[the Boltzmann equation for a metal (r²SCAN, scaled by Ziman's formula, with PBEsol's spin-orbit correction)] MgNi2Sn2 (Pmmn): Ziman resistivity ρ_e-ph at T = 77 K (r²SCAN plus SOC correction, if any) = 2.09 micro-ohm cm
[the Boltzmann equation for a metal (r²SCAN, scaled by Ziman's formula, with PBEsol's spin-orbit correction)] orthorhombic V2TaC (Cmcm, No. 63): Ziman resistivity ρ_e-ph at T = 77 K (r²SCAN plus SOC correction, if any) = 1.29 micro-ohm cm
[the Boltzmann equation for a metal (r²SCAN, scaled by Ziman's formula, with PBEsol's spin-orbit correction)] ZrPdSb (Pnma): Ziman resistivity ρ_e-ph at T = 77 K (r²SCAN plus SOC correction, if any) = 17.25 micro-ohm cm
[the Boltzmann equation for a metal (r²SCAN, scaled by Ziman's formula, with PBEsol's spin-orbit correction)] rock-salt SnAs (Fm-3m, No. 225): Ziman resistivity ρ_e-ph at T = 77 K (r²SCAN plus SOC correction, if any) = 1.75 micro-ohm cm
[the Boltzmann equation for a metal (r²SCAN, scaled by Ziman's formula, with PBEsol's spin-orbit correction)] tetragonal Pt3Sc2Ca (P4/mmm, No. 123): Ziman resistivity ρ_e-ph at T = 77 K (r²SCAN plus SOC correction, if any) = 2.45 micro-ohm cm
[the Boltzmann equation for a metal (r²SCAN, scaled by Ziman's formula, with PBEsol's spin-orbit correction)] HfTi3N4 (Pm-3m): Ziman resistivity ρ_e-ph at T = 77 K (r²SCAN plus SOC correction, if any) = 2.15 micro-ohm cm
[the Boltzmann equation for a metal (r²SCAN, scaled by Ziman's formula, with PBEsol's spin-orbit correction)] KAuCd2 (R3m): Ziman resistivity ρ_e-ph at T = 77 K (r²SCAN plus SOC correction, if any) = 4.84 micro-ohm cm
[the Boltzmann equation for a metal (r²SCAN, scaled by Ziman's formula, with PBEsol's spin-orbit correction)] monoclinic SbTe5 (P2/m, No. 10): Ziman resistivity ρ_e-ph at T = 77 K (r²SCAN plus SOC correction, if any) = 18.15 micro-ohm cm
[the Boltzmann equation for a metal (r²SCAN, scaled by Ziman's formula, with PBEsol's spin-orbit correction)] hexagonal InAuY (P-62m, No. 189): Ziman resistivity ρ_e-ph at T = 77 K (r²SCAN plus SOC correction, if any) = 8.92 micro-ohm cm
[the Boltzmann equation for a metal (r²SCAN, scaled by Ziman's formula, with PBEsol's spin-orbit correction)] monoclinic InCoHf2 (C2/m, No. 12): Ziman resistivity ρ_e-ph at T = 77 K (r²SCAN plus SOC correction, if any) = 15.96 micro-ohm cm
[the Boltzmann equation for a metal (r²SCAN, scaled by Ziman's formula, with PBEsol's spin-orbit correction)] KIr2Sb2 (I4/mmm): Ziman resistivity ρ_e-ph at T = 77 K (r²SCAN plus SOC correction, if any) = 9.68 micro-ohm cm
[the Boltzmann equation for a metal (r²SCAN, scaled by Ziman's formula, with PBEsol's spin-orbit correction)] Mg6Ag5Tl (Cmmm): Ziman resistivity ρ_e-ph at T = 77 K (r²SCAN plus SOC correction, if any) = 1.61 micro-ohm cm
[the Boltzmann equation for a metal (r²SCAN, scaled by Ziman's formula, with PBEsol's spin-orbit correction)] tetragonal Pb3Au (I-42m, No. 121): Ziman resistivity ρ_e-ph at T = 77 K (r²SCAN plus SOC correction, if any) = 44.20 micro-ohm cm
[the Boltzmann equation for a metal (r²SCAN, scaled by Ziman's formula, with PBEsol's spin-orbit correction)] monoclinic Pt2Ca2Ge (C2/c, No. 15): Ziman resistivity ρ_e-ph at T = 77 K (r²SCAN plus SOC correction, if any) = 8.96 micro-ohm cm
[the Boltzmann equation for a metal (r²SCAN, scaled by Ziman's formula, with PBEsol's spin-orbit correction)] PdTe5 (P2/m): Ziman resistivity ρ_e-ph at T = 77 K (r²SCAN plus SOC correction, if any) = 11.59 micro-ohm cm
[the Boltzmann equation for a metal (r²SCAN, scaled by Ziman's formula, with PBEsol's spin-orbit correction)] tetragonal NbTa4C4 (I4/m, No. 87): Ziman resistivity ρ_e-ph at T = 77 K (r²SCAN plus SOC correction, if any) = 5.12 micro-ohm cm